Computed values

With BEEF-vdW, we obtain for Bi4Sb2SeTe8 in Cm, #8 a directional harmonic mean hole mass ⟨1/mh*⟩⁻¹ of 0.236 mₑ.
Calculations on SrScAgSeTe2 in Cmcm, #63 with r²SCAN yield a directional harmonic mean hole mass ⟨1/mh*⟩⁻¹ of 0.322 mₑ.
With r2SCAN+rVV10, we obtain for Mg4SnTe2Se3 in Cm, #8 (remark: doubtful) a directional harmonic mean hole mass ⟨1/mh*⟩⁻¹ of 0.974 mₑ.
With r²SCAN, we obtain for Mg2CdHf3N6 in P31m, #157 a directional harmonic mean hole mass ⟨1/mh*⟩⁻¹ of 0.529 mₑ and a mixing enthalpy with respect to P3m1 MgHfN2 and P3m1 CdHfN2 of -0.487 meV/atom.
With GGA-PBEsol, we obtain for SrMnF6 in R-3m, #166 (remark: doubtful) a directional harmonic mean hole mass ⟨1/mh*⟩⁻¹ of 5.119 mₑ.
Calculations on a 2D sheet of AlPSiS in P3m1, #156 (layer number N = 1) with LDA yield a directional harmonic mean hole mass ⟨1/mh*⟩⁻¹ of 2.048 mₑ.
Calculations on YInSe3 in P3m1, #156 with mTASK yield a directional harmonic mean hole mass ⟨1/mh*⟩⁻¹ of 0.807 mₑ.
Calculations on Zn4In2AsPN8 in Pm with r²SCAN (remark: doubtful) yield a directional harmonic mean hole mass ⟨1/mh*⟩⁻¹ of 1.012 mₑ.
With HSE06+D3, we obtain for NaAgTeI6 in R3, #146 (remark: doubtful) a directional harmonic mean hole mass ⟨1/mh*⟩⁻¹ of 1.718 mₑ.
Calculations on MgSiPAs in I212121, #24 with MGGAC yield a directional harmonic mean hole mass ⟨1/mh*⟩⁻¹ of 0.384 mₑ.
Calculations on a 2D sheet of RhTeBr in P21/m, #11 (2 monolayers) with r2SCAN+D3(BJ) (remark: doubtful) yield a directional harmonic mean hole mass ⟨1/mh*⟩⁻¹ of 0.858 mₑ.
With GGA-PBEsol, we obtain for Fr3K2AgSbP in R3m (remark: doubtful) a directional harmonic mean hole mass ⟨1/mh*⟩⁻¹ of 1.016 mₑ.
With r²SCAN, we obtain for YWN3 in C2/m, #12 a directional harmonic mean hole mass ⟨1/mh*⟩⁻¹ of 1.345 mₑ.
Calculations on CdSnZn2Te4 in I-4 with LDA yield a directional harmonic mean hole mass ⟨1/mh*⟩⁻¹ of 0.478 mₑ.
Calculations on half-Heusler TiNiGe with GGA-PBEsol yield a directional harmonic mean hole mass ⟨1/mh*⟩⁻¹ of 0.872 mₑ, a Hill shear modulus of 91.14 GPa, a Hill-averaged Young's modulus of 230.0 GPa, a second-order elastic constant C11 of 265.9 GPa and a second-order elastic constant C12 of 108.5 GPa.
With r²SCAN, we obtain for FeGeOSe in Pca21, #29 (remark: not the ground state) a directional harmonic mean hole mass ⟨1/mh*⟩⁻¹ of 0.778 mₑ and a maximum site-projected spin moment of 3.383 μB.